First-principles data

Within PBE+SOC, a 2D sheet of thallium gallium telluride (TlGaTe2) (remark: doubtful) is found to have a CBM depth below vacuum of 4.19 eV.
ordered Ge0.4Si0.6O2 [C2] (biaxial ε∥ = +0.5%, (001) plane) was studied in rigid-ion Morse (force field), where its strain energy equals 0.543 meV atom⁻¹ and its half-trace of the in-plane stress tensor (compression negative) equals 0.728 GPa.
Within PBE+U, magnesium cadmium zinc oxide (Mg2CdZnO4) [P3m1] (at 3 GPa) (remark: without LO-TO splitting) is found to have a maximum zone-center phonon frequency (no LO-TO splitting) of 622 cm^-1.
Ruddlesden–Popper Sr2FeO3F (+1% biaxial strain in (001), no Poisson relaxation) was studied in DFT-r2SCAN, where its net magnetization equals 0.69 Bohr magnetons per atom.